Ru2Al3 in I4/mmm, free-standing 0.36 nm thick (101) film, 6 atomic layers, both faces Al-terminated and cut 0.58 Å above the next Al layer by RPBE on rescaled r2SCAN geometries (remark: this method missed its lab check on elements' work functions; partly reconstructed from the ideal cut) -> WF 3.66 eV